Calculated properties

Calculations on a free-standing HfO2 slab (parent phase: monoclinic P21/c, orientation: (011), cation layers: 8) (both surfaces substituted, each with 1 × (3 O → 2 N) per 37 Å²) with r2SCAN+rVV10 (remark: not checked against measurements; the k-mesh can miss a band edge) yield an Eea relative to the bulk conduction-band edge (mean of both sides) of 1.40 eV. Calculations on the reaction SiHCl3(g) → SiHCl2* + Cl* (dissociative adsorption) at the two atoms of one dimer (bare Si and bare Si) on Si(001)-(2×1) with H on the surrounding sites and one subsurface Sn atom right under the reaction site (periodic surface cell, 2.36 nm²) with transition-state theory on r2SCAN+rVV10 (remark: this method missed its lab check on barriers) yield a base-10 logarithm of the rate constant (s⁻¹) at 800 °C, with the adsorbed state as the initial state of 10.9 and a base-10 logarithm of the rate constant (s⁻¹) at 1000 °C, with the adsorbed state as the initial state of 11.0. Calculations on the gas-phase reaction Al(hfac)(CH3)2 → Al(CF2C(O)CHC(CF3)O)(CH3) + CH3F (hfac: hexafluoroacetylacetonate) with r2SCAN+rVV10//PBE0-D3(BJ) (remark: not checked against measurements) yield a ΔH_rxn at 298 K of 154.8 kJ mol⁻¹. With PBEsol ΔSCF on r2SCAN+rVV10 geometries, we obtain for a C atom (in C4H10AlO; bonded to H, O and 2 C) of the adsorbed product of the step N-H* + AlMe2(OiPr) → N-AlMe(OiPr)* + CH4 on AlN(10-10), with one NH2 on each top Al and one H on each top N (coverage 1.08 per nm²) (remark: not checked against measurements; the product may have lower forms) a carbon 1s core-electron binding energy shift (ΔCEBE) relative to C bonded to H, O and 2 C in gaseous (CH3)2AlOCH(CH3)2 of -1.10 eV. Calculations on boron-doped wurtzite Al0.75Sc0.25N (8.33% of cation sites) ((0001) film, 0% biaxial strain, one Al32Sc12B4N48 SQS) with PBEsol (remark: the same calculation in r2SCAN+rVV10 missed its lab check) yield an electromechanical coupling coefficient k_t² of 18.3 %. With r2SCAN + Boltzmann transport with a constant mean free path, we obtain for pyrite-type NiAs2 (r2SCAN-optimized geometry) (remark: this method missed its lab check) an apparent carrier conc. n_Hall at 295 K (from magnitude of avg. RH) of 0.378 ×10²² cm⁻³ and a Hall-effect mobility at 295 K per nm of carrier mean free path of 4.57 cm2/V·s. With LDA, we obtain for Yb-doped monoclinic ZrO2 (P21/c) with Yb on 18.8% of cation sites and charge-compensating vacancies on 4.69% of O sites (zero pressure, one Zr26Yb6O61 SQS) (remark: not checked against measurements; the polar phase is strongly distorted; the monoclinic phase is strongly distorted) a relative energy with respect to the ferroelectric Pca2_1 phase of -9.3 meV per formula unit. Calculations on the reaction [C5H14NSi]* + HfCp(NMe2)3 → NMe2* + [C5H14NSi]Hf(C5H5)(NMe2)2* (HfCp(NMe2)3 = (cyclopentadienyl)tris(dimethylamido)hafnium) at a full inhibitor layer of (dimethylamino)trimethylsilane (bound by SiMe3(NMe2) → SiC5H14N* + ½ H2; 1.9 per nm²) on bare Ru(0001) surface (surface cell area 1.57 nm², p = 10 Pa) with transition-state theory on optB88-vdW//r2SCAN+rVV10 (remark: not checked against measurements; from a constrained structure, not a true saddle; the final products' energy is unknown; with estimated vibrations) yield a log10 of the net rate per site in s⁻¹ at 150 °C, for this reaction in the absence of competing ones of -32.7, a log10 of the net rate per site in s⁻¹ at 250 °C, for this reaction in the absence of competing ones of -27.8 and a log10 of the net rate per site in s⁻¹ at 350 °C, for this reaction in the absence of competing ones of -24.4. Calculations on the aqueous half-reaction [WO3(OH)]⁻ + 2 H2O + H⁺ + e⁻ ⇌ [WO(OH)4(H2O)]⁻ with r2SCAN-D4/SMD//B3LYP-D4 with 12 explicit outer waters (remark: the method's mean absolute error on like measurements is 0.30 V) yield a standard half-cell reduction potential versus SHE of -0.85 V. Calculations on CH3CH2CH2CH2 adsorbed on W(110) with rev-vdW-DF2 (remark: this method missed its lab check) yield a formation energy referenced to gas-phase CH4 and H2 of 1.40 eV. With HSE06, we obtain for wurtzite-structure Al0.67Sc0.33N containing 4.17 at.% magnesium and 4.17 at.% silicon relative to total cations (zero stress, one Al28Sc16Si2Mg2N48 special quasirandom structure (SQS), single-domain) (remark: the same calculation in r2SCAN+rVV10 missed its lab check) a piezoelectric charge coefficient (d33) of 22.4 pm/V, a piezoelectric charge coefficient (d31) of -8.1 pm/V, a piezoelectric charge coefficient (d15) of -2.4 pm/V and a substrate-clamped piezoelectric response d33,f along c of 12.02 pm/V. Calculations on Mo(C6H6)2 adsorbed on a full inhibitor layer of bis(dimethylamino)dimethylsilane (bound by SiMe2(NMe2)2 + H* → SiC4H12N* + C2H7N; 1.8 per nm²) on amorphous Al2O3 with 7.2 OH per nm² (1.11 nm² cell, gas at 10 Pa) with transition-state theory on r2SCAN+rVV10 (remark: not checked against measurements; a structure isn't fully relaxed; one patch of a glass that a learned potential made; the slab has a lower form; with estimated vibrations) yield a log10(θ) at adsorption-desorption equilibrium for the intact molecule, 250 °C, reactions ignored of -7.3. Calculations on a 4-atom Sn cluster on Cu(111) (lowest form found, unreacted with the surface) with PBEsol (remark: the same calculation in r2SCAN+rVV10 missed its lab check; a larger cell may hold a lower, longer shape; the program warned about an electronic state) yield an E_bind per atom, free-atom reference (positive = stable) of 4.08 eV. With LDA, we obtain for a rutile-based superlattice of TiO2 and SnO2 layered parallel to the (110) plane (1/3 cation-plane sequence, zero-stress Pm cell) (remark: not checked against measurements) a calculated band gap of 1.67 eV. With rev-vdW-DF2, we obtain for the bond scission of adsorbed SiCl3 that gives SiCl2* and Cl* on rhodium (211) (remark: not checked against measurements) a reaction energy relative to isolated adsorbed species, without coadsorbate interactions of -1.11 eV. With r2SCAN+rVV10, we obtain for a free-standing (100) film of 6 cation layers cut from monoclinic (P21/c) ZrO2 (with 2 HF taken up on each face per 28 Å² cell) (remark: the same calculation in HSE06 missed its lab check; sensitive to the arrangement of H; the k-mesh can miss a band edge) an ionisation energy I from bulk Ev (mean of top and bottom faces) of 7.93 eV. Calculations on gaseous SnMeF (name: fluoro(methyl)tin) with ωB97M-V//ωB97X-D3(BJ) yield a Sn 5p AO contribution to the excess-electron MO (optimized anion) of 93 % and a root-mean-square radius of the excess electron's orbital at the optimized anion geometry of 2.2 Å. With LAK + Landauer transport, we obtain for interstitial O at the asymmetric 52.2° grain boundary (3 -4 0)/(2 -11 10) (Σ75) in CsCl-type NiAl (site ranked 45 of 141 from the most stable by a learned potential, 0.81 solute atoms per nm²) (remark: the same calculation in r2SCAN missed its lab check on pure metals' clean boundaries; may not be converged) an additional specific resistance due to the solute of 0.066 fΩ m², an AR of 0.844 fΩ m², a ⟨R⟩ for electrons impinging from the (3 -4 0) grain of 46.2 %, a ⟨R⟩ for electrons impinging from the (2 -11 10) grain of 46.8 % and a Landauer G/A of 0.5510 ×10¹⁵ S/m². Calculations on the reaction H(g) → H(surface) on surface formed by adsorbing 0.9 H per nm² on clean NiSi(010) (Miller indices in the Pnma cell whose shortest axis is b) (1.13 nm^2 surface supercell) with RPBE//r2SCAN+rVV10 (remark: not checked against measurements; the starting surface has a lower form) yield a cumulative average reaction energy up to this coverage, starting from zero of -2.74 eV. With RPBE, we obtain for InP (indium phosphide) (F-43m) (pure shear stress on the (111) plane in the [11-2] direction) a true shear stress τ at γ = 42% of 4.33 GPa and a true shear stress τ at γ = 45.5% of 4.22 GPa. Calculations on gaseous TaHCl⁺ (triplet, cation of: chlorohydridotantalum) with ωB97X-D3(BJ) yield a distance between Ta and H of 1.732 Å, a distance between Ta and Cl of 2.175 Å and a θ(Cl–Ta–H) of 107 °. With r2SCAN+rVV10, we obtain for a 5-atom Cu nucleus on low-cristobalite SiO2(101) carrying 4.9 Si-H surface species per nm² (most stable structure that is 3D or stands on the surface) a minimum Cu-Cu interatomic distance in the cluster of 2.32 Å, a minimum distance to surface H atoms of 1.53 Å, a cluster charge by Bader (QTAIM) partitioning of 0.00 e, a Σm_Hirshfeld over the cluster atoms (spin only) of 0.7 Bohr magnetons and an E_adh (vs. isolated cluster at its as-adsorbed geometry, positive if bound) of 2.04 eV. Calculations on the gas-phase ion-pair formation e⁻ + Mo(allyl) → Mo⁺ + allyl⁻ + e⁻ with B2GP-PLYP-D3(BJ)//ωB97X-D3(BJ) (remark: not checked against measurements) yield a thermodynamic threshold energy at 0 K of 8.52 eV. With r2SCAN+rVV10, we obtain for the polar Pca2₁ phase of Hf0.5Zr0.5O2 with 6.25 cat.% Zn and compensating vacancies on 3.12% of O sites (zero pressure, one Hf15Zr15Zn2O62 SQS) a V per cation of 33.47 Å^3 and a mean polar shift of the anions from ideal fluorite positions of 0.243 Å. Calculations on ZnInGaO4 (R3m) (ordered model, averaged over directions) with HSE06 (partly with r2SCAN force constants) + Boltzmann transport (3- and 4-phonon and isotope scattering) (remark: not checked against measurements; the real, disordered material conducts heat much less well) yield a κph at T = 200 K of 44.9 W m-1 K-1, a κph at room temperature of 25.4 W m-1 K-1, a κph at T = 400 K of 17.7 W m-1 K-1 and a κph at T = 600 K of 11.0 W m-1 K-1. With r2SCAN-D4//ωB97X-D3(BJ), we obtain for the gas-phase dissociation GaMe(NHMe) → Ga(NHMe) + CH3 (remark: not checked against measurements) a bond dissociation energy (BDE) at 0 K of 1.14 eV. Calculations on the dissociation of adsorbed MoO2I2 into adsorbed MoO2I and I on C-precovered Mo(110) (8.9 C atoms per nm²) (cell cross-section 1.12 nm^2) with r2SCAN+rVV10//rev-vdW-DF2 (remark: the same calculation in rev-vdW-DF2 missed its lab check on clean surfaces' barriers; the surface itself rearranges; the layer rearranges into a higher form than its reference, and a lower one may exist; it may split as it lands; the layer has a lower arrangement that the search missed; may include a further rebuilding of the surface; the top lies below the separated reactants or products) yield an intrinsic activation energy of the surface step, from the adsorbed reactant of 0.27 eV. Calculations on Si solute atom at an N lattice site near the I1 SF on (0001) of InN (indium nitride) (P63mc) (in the q = -1 charge state) with r2SCAN (remark: not checked against measurements) yield a dopant segregation energy at the site closest to the fault plane, taken from the side of the polar fault with the lower dopant energy, negative values meaning segregation is favored of -0.086 eV. Calculations on B on Sn's site in rutile SnO2 (P42/mnm) (charge -1, B relaxed off the site, like an interstitial beside a vacancy, no free-carrier scattering, 1e20 defects/cm³, 300 K, relaxation-time approximation) with HSE06 (partly with r2SCAN force constants) + T-matrix and Boltzmann transport (remark: the same calculation in r2SCAN missed its lab check on dopants that give free carriers; the defect's scattering is probably a little low) yield a frequency below which phonons contribute 50% of κL of 2.2 THz and a phonon mean free path ℓ at which the normalised accumulated κ is 50% of 77 nm. Calculations on an O atom (bonded to 1 In and 2 Ga at 1.88 to 2.13 Å) (the lower in coupling of 2 such) in non-crystalline In-Ga oxide of metal composition In:Ga = 1:5 (defect-free, melt-quenched sample 2) with HSE06 on r2SCAN geometries (remark: such values missed their lab check; a learned potential made the glass) yield a ¹⁷O C_Q of 5.44 MHz. With a collision-limit estimate on ωB97M-V//PBE0-D3(BJ), we obtain for the gas-phase reaction Ru(nacnac)2 → Ru(nacnac) + nacnac (nacnac: N,N'-dimethyl-2,4-pentanediiminato) (remark: not checked against measurements; a ground state's spin is unsure) a log10 of the upper-bound first-order rate constant (s⁻¹) in the high-pressure limit at 200 °C of -22.4, a log10 of the upper-bound first-order rate constant (s⁻¹) in the high-pressure limit at 300 °C of -14.6 and a log10 of the upper-bound first-order rate constant (s⁻¹) in the high-pressure limit at 400 °C of -9.1. With PBEsol, we obtain for Pd5CdSe (palladium cadmium selenide) (P4/mmm) (r2SCAN-optimized geometry) a ρ₀λ product along a (constant mean free path approximation) of 26.6 ×10⁻¹⁶ Ω m², a ρλ along the c axis at constant λ of 23.8 ×10⁻¹⁶ Ω m² and a resistivity times electron mean free path (same λ for all states, from the directional mean of the conductivity) of 25.6 ×10⁻¹⁶ Ω m².